Relaxed structures from a DFT study of Nb substituting for Rh at the Σ3 (111)[1-10] symmetric tilt grain boundary in CsCl-type RhAl

They can include metastable forms and reference structures, such as a clean host or a free molecule. Learned potentials proposed many of the starting structures, and made any amorphous part.

A slab (Al56NbRh55, net moment 2.5 μB), relaxed in r2SCAN with the first 20 atoms held:
112
Lattice="8.4246 0 0 4.2123 7.2959 0 0 0 36.31" pbc="T T F"
Rh 4.208 2.438 16.63
Rh 8.42 2.438 16.63
Rh 6.314 6.086 16.63
Rh 10.526 6.086 16.63
Al 4.208 0.006 17.323
Al 8.421 0.006 17.323
Al 6.314 3.654 17.323
Al 10.527 3.654 17.323
Rh 2.102 1.222 18.542
Rh 6.314 1.222 18.542
Rh 4.208 4.87 18.542
Rh 8.42 4.87 18.542
Al 4.208 0.006 19.759
Al 8.421 0.006 19.759
Al 6.314 3.654 19.759
Al 10.527 3.654 19.759
Rh 4.208 2.438 20.448
Rh 8.42 2.438 20.448
Rh 6.314 6.086 20.448
Rh 10.526 6.086 20.448
Rh 8.42 2.46 6.524
Rh 6.332 6.075 6.524
Rh 10.508 6.075 6.524
Al 8.42 0.007 7.089
Al 6.325 3.661 7.168
Al 10.515 3.661 7.169
Al 8.42 7.289 7.169
Rh 2.127 1.236 8.084
Rh 6.289 1.236 8.084
Rh 4.208 4.841 8.082
Rh 8.42 4.87 8.119
Al 4.208 2.438 8.775
Al 8.42 2.436 8.904
Al 6.312 6.087 8.904
Al 10.528 6.087 8.904
Rh 4.208 0.019 9.799
Rh 8.42 0.006 9.817
Rh 2.112 3.648 9.798
Rh 6.303 3.648 9.798
Al 2.105 1.224 10.591
Al 6.311 1.224 10.591
Al 4.208 4.865 10.59
Al 8.42 4.869 10.6
Rh 4.208 2.438 11.494
Rh 8.42 2.442 11.502
Rh 6.318 6.084 11.501
Rh 10.522 6.084 11.501
Al 4.208 0.008 12.32
Al 8.42 0.005 12.324
Al 6.312 3.652 12.32
Al 10.529 3.652 12.32
Rh 2.1 1.221 13.198
Rh 6.316 1.221 13.198
Rh 4.208 4.872 13.198
Rh 8.42 4.87 13.207
Al 4.208 2.437 14.065
Al 8.42 2.437 14.075
Al 6.314 6.085 14.075
Al 10.526 6.085 14.075
Rh 4.208 0.007 14.877
Rh 8.42 0.005 14.879
Rh 6.312 3.652 14.878
Rh 10.528 3.652 14.878
Al 2.102 1.222 15.833
Al 6.314 1.222 15.833
Al 4.208 4.87 15.832
Al 8.42 4.87 15.834
Al 2.101 1.221 21.246
Al 6.315 1.221 21.246
Al 4.208 4.871 21.246
Al 8.42 4.87 21.237
Rh 4.208 0.002 22.205
Rh 8.42 0.005 22.205
Rh 6.317 3.655 22.205
Rh 10.524 3.654 22.205
Al 4.208 2.437 22.986
Al 8.42 2.432 23.011
Al 6.31 6.087 23.012
Al 10.53 6.087 23.012
Rh 2.101 1.22 23.884
Rh 6.315 1.22 23.884
Rh 4.208 4.869 23.883
Rh 8.42 4.868 23.877
Al 4.208 0.002 24.755
Al 8.42 0.004 24.76
Al 6.316 3.653 24.755
Al 10.524 3.653 24.755
Rh 4.208 2.436 25.546
Rh 8.42 2.424 25.6
Rh 6.304 6.089 25.599
Rh 10.536 6.089 25.599
Al 8.42 4.867 26.426
Al 2.099 1.217 26.506
Al 6.316 1.217 26.506
Al 4.208 4.871 26.506
Rh 8.42 0.004 27.311
Rh 6.319 3.654 27.267
Rh 10.521 3.654 27.267
Rh 8.42 7.293 27.267
Al 4.208 2.433 28.043
Al 8.42 2.401 28.314
Al 6.283 6.1 28.314
Al 10.557 6.1 28.314
Rh 8.42 4.869 28.884
Rh 2.165 1.257 29.07
Rh 6.251 1.257 29.07
Rh 4.208 4.792 29.07
Al 8.42 0.001 29.838
Al 6.495 3.751 29.884
Al 10.345 3.751 29.884
Al 8.42 7.097 29.881
Nb 4.208 2.44 30.666
